Computed values

r2SCAN gives rhombohedral Al₃Zr₃C₅ in R3m, No. 160 a formation energy of -0.66 eV/atom.